Calculated properties

orthorhombic Cs2Mg4Se3S [Amm2, No. 38]; PBEsol; lowest optical phonon at the zone centre (negative if imaginary): -35.22 cm⁻¹
trigonal InAlMo2O8 [P-3m1, No. 164]; PBEsol; lowest optical phonon at the zone centre (negative if imaginary): 27.74 cm⁻¹; mean electronic relative permittivity: 3.687; long-wavelength refractive index (mean over directions): 1.920; birefringence (extraordinary less ordinary index): -0.097
Sn3N4 [Pnma]; PET-MAD-S 1.6+D3(BJ) (machine-learned potential); lowest optical phonon at the zone centre (negative if imaginary): -76.98 cm⁻¹
BaTiV2O8 [P-3m1]; PBEsol; lowest optical phonon at the zone centre (negative if imaginary): 27.02 cm⁻¹; mean electronic relative permittivity: 4.666; long-wavelength refractive index (mean over directions): 2.160; birefringence (extraordinary less ordinary index): -0.161